{"formula": "Ni4CaO8", "sg": "R-3m, no. 166", "case": "+0.5% biaxial strain in the (0001) plane", "xc": "SevenNet-l3i5 (machine-learned potential)", "strain energy Es [meV atom⁻¹]": 0.393, "mean in-plane stress σ∥ (positive = tensile) [GPa]": 1.047}
{"formula": "Ag2CaSe2", "sg": "P-3m1, no. 164", "xc": "r²SCAN", "K0 [GPa]": 57}